Calculated properties

Q: What does DFT-r2SCAN give for monoclinic YIn2BiTe4 (P2/m, monoclinic)?
A: The Voigt–Reuss–Hill shear modulus is 19.31 GPa, the Hill-averaged Young's modulus is 48.09 GPa, the Poisson's ratio (Voigt–Reuss–Hill average) is 0.245, the polycrystalline longitudinal sound velocity is 3.017 km/s, the transverse wave speed c_T in a polycrystalline solid is 1.753 km/s and the θ_D from the mean sound velocity is 178.2 K.

Task: estimate the DFT-HSE06 result for triclinic AgAlGeS4 (P1, triclinic).
Answer: calculated E_g 1.21 eV

Q: What does DFT-PBEsol give for TaRh2 (Immm)?
A: The incompressibility is 266 GPa.

Task: estimate the MACE-MPA-0 (machine-learned potential) result for tetragonal Lu2NbVO8 (I-4m2, tetragonal).
Answer: lowest optical phonon frequency at Γ (imaginary shown as negative) 70.90 cm-1

Q: What does SevenNet-0 (machine-learned potential) give for tetragonal MoAu8 (I4/mmm, tetragonal)?
A: The lowest optical phonon frequency at Γ (imaginary shown as negative) is 29.90 cm-1.

Task: estimate the r²SCAN+rVV10 result for triclinic FeS6F2 (P-1, triclinic) (alternating spin-up and spin-down (001) planes).
Answer: ρ_calc 2.881 g/cc and average nearest-neighbor distance 1.999 Å

Task: estimate the DFT-HSE06 result for orthorhombic TaRh2Co (Ama2, orthorhombic).
Answer: lowest optical phonon frequency at Γ (imaginary shown as negative) 96.17 cm-1

Q: What does DFT-r2SCAN give for orthorhombic Ba2InP2 (Cmc21, orthorhombic)?
A: The lattice constant a is 4.332 Å, the lattice constant b is 16.54 Å, the lattice parameter c is 9.051 Å, the ρ_calc is 4.624 g/cc and the average nearest-neighbor distance is 2.865 Å.

Task: estimate the PET-OMat-S (machine-learned potential) result for rhombohedral RbBaCl3 (R-3, rhombohedral).
Answer: enthalpy of formation -2.45 eV per atom

Task: estimate the DFT (LDA) result for a sheet of PbFI (+2% uniaxial strain in its plane, at right angles to a shortest lattice vector).
Answer: conduction band minimum below the vacuum level 4.58 eV

Q: What does rVV10 give for rhombohedral Sr3Sb2O4Te2 (R-3m, rhombohedral)?
A: The CBM effective mass is 0.46 m_0.

Task: estimate the BEEF-vdW result for rhombohedral LiBi2NbO6 (R3, rhombohedral).
Answer: calculated E_g 3.24 eV

Task: estimate the DFT-r2SCAN result for cubic potassium hexafluorostannate (Fm-3m, cubic).
Answer: CBM effective mass 0.70 m_0

Task: estimate the DFT-HSE06 result for monoclinic Y3Te2Se2 (C2/m, monoclinic).
Answer: electronic density of states near the Fermi level (within about 0.2 eV) 0.237 states/eV per atom

Q: What does SevenNet-l3i5 (machine-learned potential) give for tetragonal TaMoRh2 (P4/mmm, tetragonal) (at a pressure of 5 GPa)?
A: The mean atomic volume is 15.2 A^3/atom.

Q: What does DFT-PBEsol give for LiHfRhGe (F-43m)?
A: The incompressibility is 153 GPa.

Q: What does DFT-r2SCAN give for trigonal In2Ga3Al3P8 (P3m1, trigonal) (remark: doubtful)?
A: The CBM effective mass is 0.21 m_0.

Task: estimate the PET-OMAD-S (machine-learned potential) result for W2Fe6SiGe3 (I4mm).
Answer: mean atomic volume 11.7 A^3/atom

Task: estimate the PET-OMat-S (machine-learned potential) result for monoclinic Au2CdSiS3Se (Cm, monoclinic) (remark: doubtful: it relaxed to a cell whose proportions differ from the given one's by over 8%; without LO-TO splitting).
Answer: top zone-centre optical mode 483 cm-1

Q: What does PET-OMat-S+D3(BJ) (machine-learned potential) give for orthorhombic KTlCdSiS4 (I222, orthorhombic)?
A: The mean atomic volume is 23.7 A^3/atom.

Q: What does DFT-PBEsol give for tetragonal Ba2WCuO6 (I4/mmm, tetragonal)?
A: The electronic density of states near the Fermi level (within about 0.2 eV) is 0.139 states/eV per atom, the spin polarization ratio near the Fermi energy is -16.69 % and the largest on-site spin moment is 0.549 Bohr magnetons.

Task: estimate the DFT-PBEsol result for rhombohedral Y3Co7Pd2 (R-3m, rhombohedral).
Answer: electronic density of states near the Fermi level (within about 0.4 eV) 1.172 states/eV per atom, spin polarization ratio near the Fermi energy -55.18 %, Voigt–Reuss–Hill shear modulus 43.21 GPa, Hill-averaged Young's modulus 118.0 GPa, second-order elastic constant C11 216.9 GPa and second-order elastic constant C12 126.9 GPa

Task: estimate the vdW-DF2 result for orthorhombic Ti5TaRu6 (Cmmm, orthorhombic).
Answer: electronic density of states near the Fermi level (within about 0.4 eV) 0.570 states/eV per atom

Q: What does optB88-vdW give for orthorhombic TiRhCu2Ni2 (Imm2, orthorhombic) (remark: doubtful: it includes the strain energy of another functional's geometry)?
A: The enthalpy of formation is -0.22 eV per atom.

Q: What does DFT-r2SCAN give for Y2ZnHfO6 (C2/m)?
A: The mean atomic volume is 12.5 A^3/atom.

Q: What does DFT-PBEsol give for orthorhombic YGaSe3 (Pnma, orthorhombic)?
A: The enthalpy of formation is -1.13 eV per atom.

Task: estimate the SevenNet-0 (machine-learned potential) result for monoclinic Nb4Ni3Rh5 (Pm, monoclinic).
Answer: lowest optical phonon frequency at Γ (imaginary shown as negative) 39.51 cm-1

Task: estimate the PBEsol+DMFT result for tetragonal Fe2Al3 (I4/mmm, tetragonal).
Answer: calculated E_g 0.00 eV

Q: What does DFT (LDA) give for FeNiCu2 (P4mm)?
A: The enthalpy of formation is 0.04 eV per atom.

Task: estimate the rVV10 result for monoclinic C6H2F4O2 (P21/c, monoclinic) (+3% biaxial strain in (010), no Poisson relaxation).
Answer: lowest optical phonon frequency at Γ (imaginary shown as negative) 41.29 cm-1

Task: estimate the HISS result for orthorhombic carbon disulfide (Pbcn, orthorhombic) (at a pressure of 0.5 GPa).
Answer: calculated E_g 4.14 eV

Q: What does DFT-r2SCAN give for In3Ba2SrAsSb2 (Amm2) (remark: doubtful)?
A: The mean atomic volume is 33.7 A^3/atom.